1. Ni2CuIn [I4/mmm], (100) surface, 5.8 Å film: MS1 (remark: doubtful: it includes the strain energy of another functional's geometry) surface energy 1.61 J/m²
2. Ag2BaMgO8V2 [P-3, no. 147]: r2SCAN0 calculated widest gap near the Fermi level 5.543 eV, calculated gap between filled and empty levels 5.543 eV
3. F6MnTi(001) surface [Fm-3m, no. 225], 4.0 Å film: HSE06 largest spin moment on one atom 4.391 μB
4. NNi8(111) surface [Fm-3m, no. 225], 8.2 Å film: r2SCAN work function 5.13 eV